First-principles data

When a Ga atom (bonded to 4 O; to 5 O without the defect; 2.90 Å from the defect) at interstitial H (charge -1; as H on metal; nearest metals In at 1.7 Å, Ga at 2.3 Å, Ga at 2.7 Å, Ga at 2.9 Å and Ga at 3.0 Å) in amorphous In-Ga-O with In:Ga = 1:5 is calculated with HSE06 on r2SCAN geometries (remark: such values missed their lab check; a learned potential made the glass; usually not the lowest form at this charge; includes a lasting rearrangement of the glass), the quadrupole coupling C_Q of ⁷¹Ga is -17.2 MHz.